DFT results

crystal  symmetry  system  method  substitution energy E$_{sub}$ [eV]
MnRh$_{2}$S$_{4}$  I4$_{1}$/amd, No. 141  Pt atom occupying a Rh lattice site (PtRh), 1 out of 8  BEEF-vdW  0.92
MgScSe$_{2}$  P-3m1, No. 164  S atom occupying a Se lattice site (SSe) (next to 3 Mg and 3 Sc), 1 out of 18  rMS-RPBEl  -0.29